DFT results

[DFT-PBEsol] asymmetric coincidence-site-lattice GB in bcc Mo, Σ = 75, 52.2°, (3 -4 0)/(2 -11 10), with C interstitial, site ranked 102 of 140 from the most stable by a learned potential, 0.67 solute atoms per nm² (remark: not checked against measurements): segregation energy, E_seg = E(segregated) − E(most stable site in bulk Mo) = -0.44 eV